Relaxed structures from a DFT study of TiBr4 adsorbed on Al-terminated Al3Ti(110) precovered with 17.9 Ti per nm²

They can include metastable forms and reference structures, such as a clean host or a free molecule. Learned potentials proposed many of the starting structures, and made any amorphous part.

A slab (Al66Br4Ti44), relaxed in rev-vdW-DF2 with the first 48 atoms held:
114
Lattice="10.842 0 0 -2.7105 12.9145 0 0 0 27.5" pbc="T T F"
Al 1.355 2.152 6
Al 4.066 2.152 6
Al 6.776 2.152 6
Al 9.487 2.152 6
Al -1.355 6.457 6
Al 1.355 6.457 6
Al 4.066 6.457 6
Al 6.776 6.457 6
Al -1.355 10.762 6
Al 1.355 10.762 6
Al 4.066 10.762 6
Al 6.776 10.762 6
Al 0 0 7.355
Ti 2.711 0 7.355
Al 5.421 0 7.355
Ti 8.132 0 7.355
Ti 0 4.305 7.355
Al 2.71 4.305 7.355
Ti 5.421 4.305 7.355
Al 8.132 4.305 7.355
Al 0 8.61 7.355
Ti 2.711 8.61 7.355
Al 5.421 8.61 7.355
Ti 8.131 8.61 7.355
Al 1.355 2.152 8.71
Al 4.066 2.152 8.71
Al 6.776 2.152 8.71
Al 9.487 2.152 8.71
Al -1.355 6.457 8.71
Al 1.355 6.457 8.71
Al 4.066 6.457 8.71
Al 6.776 6.457 8.71
Al -1.355 10.762 8.71
Al 1.355 10.762 8.71
Al 4.066 10.762 8.71
Al 6.776 10.762 8.71
Ti 0 0 10.066
Al 2.711 0 10.066
Ti 5.421 0 10.066
Al 8.132 0 10.066
Al 0 4.305 10.066
Ti 2.71 4.305 10.066
Al 5.421 4.305 10.066
Ti 8.132 4.305 10.066
Ti 0 8.61 10.066
Al 2.711 8.61 10.066
Ti 5.421 8.61 10.066
Al 8.131 8.61 10.066
Al 1.359 2.147 11.441
Al 4.067 2.142 11.418
Al 6.782 2.158 11.396
Al 9.495 2.153 11.412
Al -1.355 6.467 11.415
Al 1.351 6.46 11.414
Al 4.057 6.456 11.407
Al 6.775 6.465 11.44
Al -1.353 10.767 11.412
Al 1.366 10.759 11.45
Al 6.765 10.759 11.419
Al 4.065 10.744 11.499
Ti 8.139 0.028 12.711
Ti -0.005 4.296 12.736
Al 2.706 4.28 12.743
Ti 5.434 4.3 12.697
Al 8.139 4.325 12.748
Al -0.002 0.005 12.767
Ti 2.716 0.012 12.784
Al -0.009 8.626 12.754
Ti 2.695 8.588 12.8
Al 5.398 8.582 12.824
Ti 8.116 8.618 12.753
Al 2.731 12.892 12.79
Al 4.002 2.188 14.149
Al 6.744 2.207 14.139
Al 1.305 6.427 14.149
Al 4.084 6.385 14.12
Al -1.351 10.796 14.134
Al 6.645 10.769 14.119
Al 9.522 2.141 14.182
Al 9.47 6.49 14.157
Al 1.378 10.79 14.199
Al 1.353 2.13 14.276
Al 6.837 6.408 14.273
Al 3.985 10.686 15.055
Ti 8.08 0.163 15.378
Ti 5.423 4.25 15.437
Ti 5.301 0.209 15.497
Ti 8.177 4.231 15.471
Ti -0.068 4.327 15.522
Ti 2.631 4.375 15.485
Ti -0.024 8.629 15.477
Ti 8.084 8.909 15.543
Ti 8.101 12.79 15.514
Ti 5.47 8.36 15.611
Ti 2.701 8.227 15.653
Ti 0.007 12.86 15.692
Ti 3.981 2.376 16.907
Ti 4.112 6.194 16.913
Ti 9.345 6.843 16.942
Ti -1.311 10.713 16.884
Ti 1.683 10.736 16.914
Ti 6.425 10.84 16.853
Ti 1.13 6.238 17.028
Ti 1.25 2.546 17.061
Ti 6.868 5.858 17.119
Ti 9.437 1.649 17.184
Ti 6.955 2.566 17.211
Ti 4.107 12.17 17.442
Ti 4.079 9.446 17.529
Ti 9.371 4.331 17.867
Br 7.636 0.882 19.254
Br 0.013 2.55 19.332
Br 7.091 4.41 19.282
Br -0.32 6.428 19.259

A slab (Al66Br4Ti44), relaxed in rev-vdW-DF2 with the first 48 atoms held:
114
Lattice="10.842 0 0 -2.7105 12.9145 0 0 0 27.5" pbc="T T F"
Al 1.355 2.152 6
Al 4.066 2.152 6
Al 6.776 2.152 6
Al 9.487 2.152 6
Al -1.355 6.457 6
Al 1.355 6.457 6
Al 4.066 6.457 6
Al 6.776 6.457 6
Al -1.355 10.762 6
Al 1.355 10.762 6
Al 4.066 10.762 6
Al 6.776 10.762 6
Al 0 0 7.355
Ti 2.711 0 7.355
Al 5.421 0 7.355
Ti 8.132 0 7.355
Ti 0 4.305 7.355
Al 2.71 4.305 7.355
Ti 5.421 4.305 7.355
Al 8.132 4.305 7.355
Al 0 8.61 7.355
Ti 2.711 8.61 7.355
Al 5.421 8.61 7.355
Ti 8.131 8.61 7.355
Al 1.355 2.152 8.71
Al 4.066 2.152 8.71
Al 6.776 2.152 8.71
Al 9.487 2.152 8.71
Al -1.355 6.457 8.71
Al 1.355 6.457 8.71
Al 4.066 6.457 8.71
Al 6.776 6.457 8.71
Al -1.355 10.762 8.71
Al 1.355 10.762 8.71
Al 4.066 10.762 8.71
Al 6.776 10.762 8.71
Ti 0 0 10.066
Al 2.711 0 10.066
Ti 5.421 0 10.066
Al 8.132 0 10.066
Al 0 4.305 10.066
Ti 2.71 4.305 10.066
Al 5.421 4.305 10.066
Ti 8.132 4.305 10.066
Ti 0 8.61 10.066
Al 2.711 8.61 10.066
Ti 5.421 8.61 10.066
Al 8.131 8.61 10.066
Al 1.355 2.15 11.409
Al 4.068 2.146 11.414
Al 6.784 2.153 11.393
Al 9.489 2.154 11.397
Al 1.349 6.457 11.417
Al 4.059 6.457 11.393
Al 6.778 6.468 11.418
Al -1.356 10.762 11.43
Al -1.354 6.462 11.459
Al 1.364 10.759 11.453
Al 4.067 10.762 11.48
Al 6.769 10.763 11.45
Ti -0.006 4.3 12.749
Al 2.701 4.281 12.742
Ti 5.422 4.305 12.7
Al 8.136 4.326 12.747
Ti 2.706 8.601 12.748
Al 0 0.001 12.759
Ti 2.718 0.013 12.757
Ti 8.14 0.01 12.759
Al 0 8.623 12.794
Al 5.408 8.621 12.78
Ti 8.135 8.602 12.777
Al 2.729 12.901 12.794
Al 6.749 2.218 14.097
Al 9.507 2.163 14.109
Al 1.298 6.398 14.149
Al 4.063 6.375 14.09
Al 1.369 2.138 14.155
Al 4.037 2.203 14.156
Al 6.826 6.41 14.158
Al -1.354 10.812 14.188
Al 1.406 10.801 14.218
Al 6.72 10.767 14.213
Al -1.349 6.422 14.378
Al 4.058 10.746 15.095
Ti -0.007 0.088 15.501
Ti 5.388 0.239 15.527
Ti 8.092 0.295 15.534
Ti 8.166 4.176 15.482
Ti 2.657 4.321 15.493
Ti 5.41 4.311 15.487
Ti 2.691 8.314 15.498
Ti 5.439 8.354 15.505
Ti 2.736 0.08 15.584
Ti 0.006 4.129 15.575
Ti -0.024 8.695 15.563
Ti 8.131 8.709 15.589
Ti 1.375 2.102 16.92
Ti 9.495 2.118 16.94
Ti 4.038 2.299 16.925
Ti 6.739 2.355 16.907
Ti 4.042 6.264 16.886
Ti 6.907 6.528 16.965
Ti 1.193 6.618 16.971
Ti 1.617 10.588 16.997
Ti 6.448 10.645 16.995
Ti -1.373 10.907 17.053
Ti 9.463 5.964 17.221
Ti 4.053 9.362 17.505
Ti 4.027 12.071 17.505
Ti -1.366 8.58 18.054
Br 0.326 10.52 19.19
Br 7.755 10.511 19.179
Br 7.745 6.732 19.341
Br 0.365 6.756 19.351

A slab (Al66Br4Ti44, net moment 0.5 μB), relaxed in rev-vdW-DF2 with the first 48 atoms held:
114
Lattice="10.842 0 0 -2.7105 12.9145 0 0 0 27.5" pbc="T T F"
Al 1.355 2.152 6
Al 4.066 2.152 6
Al 6.776 2.152 6
Al 9.487 2.152 6
Al -1.355 6.457 6
Al 1.355 6.457 6
Al 4.066 6.457 6
Al 6.776 6.457 6
Al -1.355 10.762 6
Al 1.355 10.762 6
Al 4.066 10.762 6
Al 6.776 10.762 6
Al 0 0 7.355
Ti 2.711 0 7.355
Al 5.421 0 7.355
Ti 8.132 0 7.355
Ti 0 4.305 7.355
Al 2.71 4.305 7.355
Ti 5.421 4.305 7.355
Al 8.132 4.305 7.355
Al 0 8.61 7.355
Ti 2.711 8.61 7.355
Al 5.421 8.61 7.355
Ti 8.131 8.61 7.355
Al 1.355 2.152 8.71
Al 4.066 2.152 8.71
Al 6.776 2.152 8.71
Al 9.487 2.152 8.71
Al -1.355 6.457 8.71
Al 1.355 6.457 8.71
Al 4.066 6.457 8.71
Al 6.776 6.457 8.71
Al -1.355 10.762 8.71
Al 1.355 10.762 8.71
Al 4.066 10.762 8.71
Al 6.776 10.762 8.71
Ti 0 0 10.066
Al 2.711 0 10.066
Ti 5.421 0 10.066
Al 8.132 0 10.066
Al 0 4.305 10.066
Ti 2.71 4.305 10.066
Al 5.421 4.305 10.066
Ti 8.132 4.305 10.066
Ti 0 8.61 10.066
Al 2.711 8.61 10.066
Ti 5.421 8.61 10.066
Al 8.131 8.61 10.066
Al 1.353 2.158 11.441
Al 4.061 2.151 11.435
Al 6.782 2.166 11.409
Al 9.486 2.174 11.433
Al 4.062 6.445 11.408
Al 6.781 6.452 11.435
Al -1.356 10.763 11.406
Al 1.354 10.76 11.396
Al 4.065 10.764 11.41
Al 6.777 10.765 11.418
Al -1.351 6.449 11.46
Al 1.362 6.443 11.477
Al 5.418 0.01 12.71
Ti 8.13 0.004 12.721
Ti 5.423 4.298 12.731
Al 0.006 8.591 12.75
Ti 2.722 8.615 12.734
Al 5.424 8.608 12.736
Ti 8.131 8.608 12.728
Ti 0 12.908 12.742
Al 10.837 0.018 12.752
Ti 0.01 4.319 12.825
Al 2.716 4.267 12.815
Al 8.131 4.327 12.84
Al 6.764 2.129 14.145
Al 4.034 6.452 14.126
Al -1.405 10.78 14.122
Al 1.353 10.783 14.106
Al 1.347 2.121 14.236
Al 9.482 2.168 14.188
Al 6.789 6.472 14.24
Al 4.071 10.798 14.158
Al 6.747 10.762 14.181
Al 4.036 2.094 14.271
Al -1.34 6.455 14.315
Al 1.352 6.454 14.397
Ti 5.389 4.35 15.434
Ti 5.299 8.599 15.443
Ti 2.691 12.859 15.393
Ti 8.161 0.036 15.493
Ti 10.814 0.007 15.486
Ti 2.686 8.707 15.522
Ti 8.045 8.665 15.513
Ti -0.028 8.809 15.463
Ti 2.693 4.187 15.613
Ti -0.028 12.739 15.573
Ti -0.016 4.175 15.662
Ti 8.079 4.221 15.712
Ti 6.673 1.85 16.925
Ti 9.517 1.926 16.938
Ti 3.784 6.33 16.927
Ti -1.487 10.704 16.92
Ti 1.508 10.72 16.947
Ti 1.388 1.814 16.991
Ti 6.532 6.857 17.037
Ti -1.34 7.019 17.017
Ti 6.54 10.464 16.97
Ti 4.07 11.329 17.033
Ti 4.184 1.712 17.093
Ti 1.238 7.206 17.105
Ti 4.112 8.776 17.843
Ti 5.524 4.243 17.871
Br 2.848 3.859 18.292
Br 8.104 5.103 18.304
Br 5.007 6.719 19.327
Br 5.789 1.943 19.368

A slab (Al66Br4Ti44, net moment 0.6 μB), relaxed in rev-vdW-DF2 with the first 48 atoms held:
114
Lattice="10.842 0 0 -2.7105 12.9145 0 0 0 27.5" pbc="T T F"
Al 1.355 2.152 6
Al 4.066 2.152 6
Al 6.776 2.152 6
Al 9.487 2.152 6
Al -1.355 6.457 6
Al 1.355 6.457 6
Al 4.066 6.457 6
Al 6.776 6.457 6
Al -1.355 10.762 6
Al 1.355 10.762 6
Al 4.066 10.762 6
Al 6.776 10.762 6
Al 0 0 7.355
Ti 2.711 0 7.355
Al 5.421 0 7.355
Ti 8.132 0 7.355
Ti 0 4.305 7.355
Al 2.71 4.305 7.355
Ti 5.421 4.305 7.355
Al 8.132 4.305 7.355
Al 0 8.61 7.355
Ti 2.711 8.61 7.355
Al 5.421 8.61 7.355
Ti 8.131 8.61 7.355
Al 1.355 2.152 8.71
Al 4.066 2.152 8.71
Al 6.776 2.152 8.71
Al 9.487 2.152 8.71
Al -1.355 6.457 8.71
Al 1.355 6.457 8.71
Al 4.066 6.457 8.71
Al 6.776 6.457 8.71
Al -1.355 10.762 8.71
Al 1.355 10.762 8.71
Al 4.066 10.762 8.71
Al 6.776 10.762 8.71
Ti 0 0 10.066
Al 2.711 0 10.066
Ti 5.421 0 10.066
Al 8.132 0 10.066
Al 0 4.305 10.066
Ti 2.71 4.305 10.066
Al 5.421 4.305 10.066
Ti 8.132 4.305 10.066
Ti 0 8.61 10.066
Al 2.711 8.61 10.066
Ti 5.421 8.61 10.066
Al 8.131 8.61 10.066
Al 4.06 2.149 11.412
Al 6.786 2.15 11.37
Al 9.5 2.151 11.399
Al 1.345 6.453 11.42
Al 4.056 6.46 11.405
Al 6.776 6.472 11.413
Al -1.352 10.76 11.425
Al 1.364 10.759 11.436
Al 6.766 10.759 11.438
Al 1.356 2.156 11.468
Al -1.356 6.461 11.456
Al 4.062 10.755 11.492
Ti 8.143 0.007 12.737
Ti 5.417 4.308 12.685
Al 8.142 4.302 12.723
Ti 2.699 8.587 12.749
Ti 2.714 0.009 12.8
Al 5.438 0.002 12.752
Ti -0.006 4.324 12.791
Al 2.7 4.296 12.766
Al -0.006 8.609 12.763
Al 5.4 8.63 12.836
Ti 8.12 8.607 12.753
Al -2.7 12.899 12.764
Al 6.769 2.193 14.037
Al 4.014 2.203 14.135
Al 9.59 2.159 14.097
Al 4.119 6.386 14.133
Al 6.833 6.398 14.131
Al 1.318 6.446 14.162
Al -1.329 10.762 14.182
Al 1.456 10.792 14.151
Al 6.722 10.766 14.176
Al 1.383 2.166 14.349
Al 9.469 6.485 14.354
Al 4.095 10.793 15.144
Ti 8.247 4.08 15.409
Ti 5.476 4.241 15.411
Ti 5.339 0.238 15.451
Ti 8.143 0.332 15.494
Ti 2.7 4.442 15.539
Ti 2.814 8.285 15.542
Ti 0.085 8.699 15.493
Ti -2.663 12.831 15.486
Ti 8.115 8.729 15.594
Ti -0.004 4.344 15.727
Ti 5.562 8.387 15.658
Ti 0.012 12.726 15.713
Ti 9.675 2.002 16.889
Ti 3.94 2.211 16.896
Ti 6.777 2.356 16.861
Ti 7.078 5.989 16.875
Ti 1.684 10.671 16.868
Ti 6.436 10.981 16.938
Ti 4.343 6.336 17.022
Ti 1.33 6.653 16.971
Ti -1.454 10.573 17.021
Ti 1.465 2.578 17.085
Ti -1.296 6.952 17.157
Ti 3.924 12.288 17.511
Ti 4.127 9.489 17.636
Ti 6.959 8.384 18.139
Br 5.951 5.866 19.146
Br 7.833 10.808 19.124
Br 9.23 7.543 19.555
Br 4.773 9.01 19.97

A slab (Al66Br4Ti44), relaxed in rev-vdW-DF2 with the first 48 atoms held:
114
Lattice="10.842 0 0 -2.7105 12.9145 0 0 0 27.5" pbc="T T F"
Al 1.355 2.152 6
Al 4.066 2.152 6
Al 6.776 2.152 6
Al 9.487 2.152 6
Al -1.355 6.457 6
Al 1.355 6.457 6
Al 4.066 6.457 6
Al 6.776 6.457 6
Al -1.355 10.762 6
Al 1.355 10.762 6
Al 4.066 10.762 6
Al 6.776 10.762 6
Al 0 0 7.355
Ti 2.711 0 7.355
Al 5.421 0 7.355
Ti 8.132 0 7.355
Ti 0 4.305 7.355
Al 2.71 4.305 7.355
Ti 5.421 4.305 7.355
Al 8.132 4.305 7.355
Al 0 8.61 7.355
Ti 2.711 8.61 7.355
Al 5.421 8.61 7.355
Ti 8.131 8.61 7.355
Al 1.355 2.152 8.71
Al 4.066 2.152 8.71
Al 6.776 2.152 8.71
Al 9.487 2.152 8.71
Al -1.355 6.457 8.71
Al 1.355 6.457 8.71
Al 4.066 6.457 8.71
Al 6.776 6.457 8.71
Al -1.355 10.762 8.71
Al 1.355 10.762 8.71
Al 4.066 10.762 8.71
Al 6.776 10.762 8.71
Ti 0 0 10.066
Al 2.711 0 10.066
Ti 5.421 0 10.066
Al 8.132 0 10.066
Al 0 4.305 10.066
Ti 2.71 4.305 10.066
Al 5.421 4.305 10.066
Ti 8.132 4.305 10.066
Ti 0 8.61 10.066
Al 2.711 8.61 10.066
Ti 5.421 8.61 10.066
Al 8.131 8.61 10.066
Al 4.053 2.133 11.429
Al 6.779 2.152 11.392
Al 9.505 2.161 11.431
Al -1.356 6.463 11.393
Al 1.347 6.46 11.383
Al 4.063 6.457 11.396
Al -1.35 10.768 11.4
Al 1.367 10.761 11.438
Al 6.766 10.762 11.417
Al 1.354 2.14 11.491
Al 6.779 6.467 11.463
Al 4.071 10.749 11.503
Ti 8.135 0.022 12.738
Al 2.703 4.299 12.719
Ti 5.428 4.312 12.694
Al 8.139 4.324 12.749
Al -0.005 8.631 12.721
Ti 8.12 8.62 12.743
Ti 0.01 4.313 12.759
Ti 2.707 8.587 12.754
Ti -0.004 12.9 12.836
Al 2.719 12.886 12.796
Al 8.131 12.903 12.773
Al 5.409 8.585 12.857
Al 3.904 2.188 14.134
Al 6.753 2.181 14.094
Al 4.141 6.402 14.103
Al 1.288 6.485 14.082
Al 9.466 6.496 14.074
Al -1.334 10.756 14.113
Al 6.602 10.783 14.107
Al 9.601 2.154 14.15
Al 1.417 10.745 14.172
Al 6.859 6.404 14.402
Al 1.345 2.144 15.139
Al 4.011 10.733 15.056
Ti 5.382 4.189 15.385
Ti 2.619 4.526 15.396
Ti -0.064 8.615 15.432
Ti 5.268 0.247 15.516
Ti 8.11 0.248 15.502
Ti 8.176 4.219 15.504
Ti 2.733 8.248 15.533
Ti 8.021 8.955 15.5
Ti 8.102 12.636 15.497
Ti -0.105 4.57 15.642
Ti 5.464 8.343 15.685
Ti 0.026 12.577 15.787
Ti 9.103 6.767 16.803
Ti 9.821 1.916 16.936
Ti 3.876 2.518 16.872
Ti 1.646 10.514 16.91
Ti -1.365 10.557 16.928
Ti 6.389 10.898 16.886
Ti 6.917 2.385 16.975
Ti 3.949 6.055 17.012
Ti 1.189 6.589 17.007
Ti 6.661 5.634 17.265
Ti 3.921 12.09 17.443
Ti 4.055 9.439 17.502
Ti 1.5 3.706 17.61
Ti 9.237 4.264 17.949
Br 6.848 3.625 19.23
Br 2.419 5.68 19.221
Br 8.583 6.604 19.27
Br -0.104 2.505 19.366

A slab (Al66Br4Ti44), relaxed in rev-vdW-DF2 with the first 48 atoms held:
114
Lattice="10.842 0 0 -2.7105 12.9145 0 0 0 27.5" pbc="T T F"
Al 1.355 2.152 6
Al 4.066 2.152 6
Al 6.776 2.152 6
Al 9.487 2.152 6
Al -1.355 6.457 6
Al 1.355 6.457 6
Al 4.066 6.457 6
Al 6.776 6.457 6
Al -1.355 10.762 6
Al 1.355 10.762 6
Al 4.066 10.762 6
Al 6.776 10.762 6
Al 0 0 7.355
Ti 2.711 0 7.355
Al 5.421 0 7.355
Ti 8.132 0 7.355
Ti 0 4.305 7.355
Al 2.71 4.305 7.355
Ti 5.421 4.305 7.355
Al 8.132 4.305 7.355
Al 0 8.61 7.355
Ti 2.711 8.61 7.355
Al 5.421 8.61 7.355
Ti 8.131 8.61 7.355
Al 1.355 2.152 8.71
Al 4.066 2.152 8.71
Al 6.776 2.152 8.71
Al 9.487 2.152 8.71
Al -1.355 6.457 8.71
Al 1.355 6.457 8.71
Al 4.066 6.457 8.71
Al 6.776 6.457 8.71
Al -1.355 10.762 8.71
Al 1.355 10.762 8.71
Al 4.066 10.762 8.71
Al 6.776 10.762 8.71
Ti 0 0 10.066
Al 2.711 0 10.066
Ti 5.421 0 10.066
Al 8.132 0 10.066
Al 0 4.305 10.066
Ti 2.71 4.305 10.066
Al 5.421 4.305 10.066
Ti 8.132 4.305 10.066
Ti 0 8.61 10.066
Al 2.711 8.61 10.066
Ti 5.421 8.61 10.066
Al 8.131 8.61 10.066
Al 4.063 2.156 11.413
Al 6.793 2.16 11.368
Al 9.506 2.157 11.403
Al 1.34 6.441 11.43
Al 4.055 6.45 11.405
Al 6.781 6.468 11.424
Al -1.354 10.764 11.415
Al 1.365 10.758 11.43
Al 6.764 10.767 11.435
Al 1.359 2.155 11.473
Al 9.482 6.457 11.482
Al 4.06 10.76 11.496
Al 5.445 0.027 12.748
Ti 8.144 0.025 12.733
Ti 5.431 4.304 12.694
Al 8.155 4.305 12.726
Ti 2.693 8.576 12.713
Ti 2.729 0.001 12.779
Al 2.707 4.296 12.787
Al -0.013 8.588 12.758
Al 5.392 8.62 12.807
Ti 8.116 8.613 12.756
Al -2.694 12.91 12.754
Ti 0.004 4.317 12.854
Al 6.787 2.219 14.038
Al 9.611 2.135 14.11
Al 4.016 2.21 14.142
Al 4.126 6.361 14.138
Al 6.843 6.378 14.146
Al 1.529 10.793 14.13
Al 1.32 6.444 14.183
Al -1.311 10.793 14.156
Al 6.68 10.78 14.156
Al 1.401 2.121 14.363
Al -1.345 6.483 14.563
Al 4.086 10.835 15.303
Ti 5.397 0.301 15.426
Ti 8.307 4.082 15.399
Ti 8.106 0.345 15.503
Ti 5.458 4.213 15.47
Ti 2.856 8.343 15.451
Ti 0.099 8.784 15.46
Ti -2.688 12.812 15.495
Ti 2.651 4.434 15.562
Ti 5.561 8.459 15.58
Ti 8.152 8.783 15.554
Ti 0.097 12.749 15.681
Ti 0.073 4.269 15.859
Ti 9.643 1.849 16.922
Ti 3.987 2.202 16.905
Ti 6.793 2.353 16.894
Ti 7.257 6.032 16.856
Ti 1.678 10.558 16.882
Ti 6.471 10.939 16.914
Ti 4.4 6.437 16.97
Ti 1.42 6.887 16.981
Ti 1.332 1.659 17.083
Ti -1.465 10.614 17.076
Ti -1.18 7.355 17.321
Ti 4.064 9.374 17.619
Ti 3.759 12.396 17.629
Ti 6.917 8.389 17.959
Br 8.119 6.085 19.236
Br -1.596 9.348 19.303
Br 5.348 11.123 19.302
Br 4.599 7.465 19.395

A slab (Al66Ti43), relaxed in rev-vdW-DF2 with the first 48 atoms held:
109
Lattice="10.842 0 0 -2.7105 12.9145 0 0 0 27.5" pbc="T T F"
Al 1.355 2.152 6
Al 4.066 2.152 6
Al 6.776 2.152 6
Al 9.487 2.152 6
Al -1.355 6.457 6
Al 1.355 6.457 6
Al 4.066 6.457 6
Al 6.776 6.457 6
Al -1.355 10.762 6
Al 1.355 10.762 6
Al 4.066 10.762 6
Al 6.776 10.762 6
Al 0 0 7.355
Ti 2.711 0 7.355
Al 5.421 0 7.355
Ti 8.132 0 7.355
Ti 0 4.305 7.355
Al 2.71 4.305 7.355
Ti 5.421 4.305 7.355
Al 8.132 4.305 7.355
Al 0 8.61 7.355
Ti 2.711 8.61 7.355
Al 5.421 8.61 7.355
Ti 8.131 8.61 7.355
Al 1.355 2.152 8.71
Al 4.066 2.152 8.71
Al 6.776 2.152 8.71
Al 9.487 2.152 8.71
Al -1.355 6.457 8.71
Al 1.355 6.457 8.71
Al 4.066 6.457 8.71
Al 6.776 6.457 8.71
Al -1.355 10.762 8.71
Al 1.355 10.762 8.71
Al 4.066 10.762 8.71
Al 6.776 10.762 8.71
Ti 0 0 10.066
Al 2.711 0 10.066
Ti 5.421 0 10.066
Al 8.132 0 10.066
Al 0 4.305 10.066
Ti 2.71 4.305 10.066
Al 5.421 4.305 10.066
Ti 8.132 4.305 10.066
Ti 0 8.61 10.066
Al 2.711 8.61 10.066
Ti 5.421 8.61 10.066
Al 8.131 8.61 10.066
Al 1.355 2.15 11.441
Al 4.063 2.153 11.413
Al 6.78 2.158 11.411
Al 9.492 2.157 11.445
Al 4.062 6.447 11.428
Al -1.353 6.456 11.43
Al 1.355 6.453 11.428
Al 6.778 6.455 11.436
Al -1.355 10.761 11.426
Al 1.355 10.764 11.443
Al 4.061 10.77 11.425
Al 6.776 10.763 11.416
Ti 8.132 0.006 12.723
Ti 5.425 4.301 12.736
Ti 2.723 8.613 12.747
Al 5.417 8.599 12.737
Ti 8.127 8.611 12.736
Al 0.001 0.01 12.769
Al 5.422 0.016 12.763
Ti 0.002 4.303 12.815
Al 2.707 4.3 12.754
Al 8.138 4.315 12.781
Al 0.005 8.608 12.757
Ti 0.005 12.904 12.765
Al 4.038 2.166 14.139
Al 6.801 2.17 14.139
Al 1.339 2.13 14.233
Al 4.082 6.391 14.214
Al 1.354 6.451 14.184
Al 6.782 6.451 14.224
Al 9.467 6.475 14.186
Al -1.343 10.74 14.173
Al 4.056 10.814 14.201
Al 6.76 10.76 14.154
Al 9.517 2.166 14.261
Al 1.356 10.771 14.26
Ti 5.35 8.623 15.425
Ti 8.108 0.031 15.515
Ti 5.378 0.149 15.509
Ti 2.617 4.306 15.483
Ti 8.192 4.316 15.528
Ti 0 8.557 15.51
Ti 2.737 8.588 15.512
Ti 8.142 12.811 15.519
Ti 2.717 0.024 15.629
Ti 5.433 4.183 15.554
Ti 8.062 8.688 15.576
Ti -0.027 4.518 15.767
Ti 3.954 2.248 16.88
Ti 6.877 2.152 16.885
Ti 9.372 6.588 16.937
Ti 6.476 10.611 16.928
Ti -1.27 10.686 16.923
Ti 9.541 1.77 17.02
Ti 1.233 1.875 16.988
Ti 4.039 5.97 17.038
Ti 1.505 6.713 16.983
Ti 6.532 6.747 16.957
Ti 1.423 10.368 17.032
Ti 3.926 11.258 17.03
Ti 4.159 8.633 17.769
